Computed values

| formula | space group | method | result |
|---|---|---|---|
| Rb₃K₃TeS₂Se₃ | No. 146 | HSE | a-axis length 9.195 Å; cell length c 18.55 Å; crystallographic density Dx 2.942 g/cc; mean NN distance 2.870 Å; mean interatomic distance between rubidium and its 12 nearest neighbouring atoms 3.985 Å |
| SiGeS₂Se₂ | No. 164 | rVV10 | a-axis length 3.494 Å; cell length c 12.10 Å; crystallographic density Dx 4.191 g/cc; mean NN distance 2.483 Å |
| TiNbAl | No. 194 | r²SCAN | a-axis length 4.609 Å; cell length c 5.447 Å; crystallographic density Dx 5.561 g/cc; mean NN distance 2.682 Å |
| Ca₂NI | No. 194 | r²SCAN | a-axis length 3.804 Å; cell length c 14.52 Å; crystallographic density Dx 4.035 g/cc; mean NN distance 2.694 Å; minimum first-shell coordination distance d_min of Ca 2.499 Å; maximum distance from Ca to its first-shell neighbors 2.499 Å |